Calculated properties

According to HSE06 hybrid DFT, an intact Si-O bond near the HfO₂/Si interface on the (001) face (0.4 Å into the Si from interface 1, the upper (001) face of Si against HfO2, total charge 0, reaction: among the atoms of Si-O + HF, a step that breaks Si-O, Hf-O, O-Hf, O-H, Hf-F, Hf-O, O-Hf, Hf-O and Hf-F and forms Si-F, O-H, O-Hf, O-Hf, Hf-O, Hf-O and O-Hf) (remark: one path at one site in one model; may include a change elsewhere in the stack; not checked against measurements) has an energy of the initial state relative to the neutral site alone and HF in the gas of -0.69 eV and an energy of the final state relative to the neutral site alone and HF in the gas of 1.62 eV.